| formula | symmetry | functional | elastic shear modulus [GPa] | elastic modulus (E) [GPa] |
|---|---|---|---|---|
| Al₃H₂O₆Pt | No. 164 | r²SCAN | 93 | 246 |